compound	theory	remark	Sb–V pair migration energy (Ir sites) [eV]
bulk diffusion of Sb in fcc Ir	r2SCAN	this method missed its lab check	2.71